At the r2SCAN level, TaNbO4 in C2/m shows an unsigned quadrupole coupling constant (QCC) of Nb of 67.7 MHz and a frequency of the uppermost Nb NQR line of 10.6 MHz.

According to r2SCAN, K₃AgF₄ in I4/mmm has an E_hull of 23 meV per atom, an energy of cohesion of 3.59 eV atom⁻¹ and a ρ_calc of 3.54 g/cc.

At the r²SCAN+rVV10 level, NaAg₂AsCl₆ in R3 shows a principal component of the electric field gradient at the sodium site of 0.125 ×10²¹ V/m², a quadrupole asymmetry parameter for sodium of 0.00, an unsigned quadrupole coupling constant (QCC) of Na of 0.315 MHz, a frequency of the uppermost Na NQR line of 0.157 MHz, a principal component of the electric field gradient at the arsenic site of -0.53 ×10²¹ V/m² and a quadrupole asymmetry parameter for arsenic of 0.00.

According to r2SCAN, K₂PbP₂O₇ in P1̄ has a splitting of the top two valence bands of 0.02 eV.

At the r²SCAN+rVV10 level, C₁₄H₁₄O₇Zn in P2₁ shows a 3d orbital population per Zn atom (occupied states) of 10, a DOS-weighted average of E − E_VBM over occupied Zn 3d states of -5.02 eV, a 1s orbital population per H atom (occupied states) of 0.6, a DOS-weighted average of E − E_VBM over occupied H 1s states of -6.24 eV, a 2p orbital population per C atom (occupied states) of 2.7 and a DOS-weighted average of E − E_VBM over occupied C 2p states of -5.20 eV.

According to r²SCAN+rVV10, Cs₃Ru₂As₃ in P2₁/m has a DOS at E_F of 0.64 per eV per atom.

At the r2SCAN level, YZn₃ in Cmcm shows a real part of the relative permittivity at 633 nm of -11 and an imaginary part of the dielectric function at 633 nm of 14.

According to r2SCAN, the Mössbauer hyperfine parameters of 119Sn in Mg₂Ru₂Sn in P4/mbm has a tin isomer shift referenced to SnO₂ or CaSnO₃ of 1.72 mm/s, a QS(Sn) of -2.73 mm/s, a principal component of the electric field gradient at the tin site of 32.9 ×10²¹ V/m² and a quadrupole asymmetry parameter for tin of 0.00.

According to r2SCAN, Ta₆PtSn in Pm3̄ has an elastic modulus c11 of 381 GPa, an elastic modulus c12 of 128 GPa and an elastic modulus c44 of 60.4 GPa.

According to r2SCAN, Mg₂Au₂Bi in P4/mbm has a 5d orbital population per Au atom (occupied states) of 9.8, a mean energy of the filled gold 5d states measured from the Fermi level of -5.06 eV, a 6s orbital population per Bi atom (occupied states) of 1.9, a mean energy of the filled bismuth 6s states measured from the Fermi level of -11.24 eV, a 6p orbital population per Bi atom (occupied states) of 3.8 and a mean energy of the filled bismuth 6p states measured from the Fermi level of -3.37 eV.

At the r2SCAN level, La₂ScPt₄Si₃ in P4̄m2 shows a La 5d contribution to N(E_F) in states per eV per La atom of 1.05, a La 4f contribution to N(E_F) in states per eV per La atom of 0.11, a Sc 3d contribution to N(E_F) in states per eV per Sc atom of 1.22, a Pt 5d contribution to N(E_F) in states per eV per Pt atom of 0.36 and a Si 3p contribution to N(E_F) in states per eV per Si atom of 0.48.

According to r²SCAN + SOC, NaNbTe₂ in P6₃/mmc has a spin-splitting energy ΔE (VB) of 0.00 meV, a k-linear spin-splitting coefficient of the valence band of 0.00 eV Å, an energy separation of the spin-split conduction bands of 0.00 meV and a conduction band spin splitting parameter α_c of 0.00 eV Å.

At the r²SCAN + SOC level, CaTiN₂ in R3̄m shows a spin-splitting energy ΔE (VB) of 0.00 meV, a k-linear spin-splitting coefficient of the valence band of 0.00 eV Å, an energy separation of the spin-split conduction bands of 0.00 meV and a conduction band spin splitting parameter α_c of 0.00 eV Å.

At the r²SCAN+U shifted to the HSE06 gap level, MnSn₂SbO₈ in Cmmm shows a long-wavelength index of refraction of 2.00, an electronic dielectric constant of 4.00, a refractive index at a wavelength of 589 nm of 2.05, a Δn (long-wavelength limit) of 0.092, a double refraction for 589 nm light of 0.106 and a direct-transition absorption onset at α = 1 × 10⁴ cm⁻¹ of 3.91 eV.

According to r2SCAN, MgIrAl5 in P4/mmm has a real part of the relative permittivity at 633 nm of -7.9 and an imaginary part of the dielectric function at 633 nm of 38.

At the r2SCAN level, NiPt in P1 shows an average Ni Bader charge of 0.35 e and an average Pt Bader charge of -0.35 e.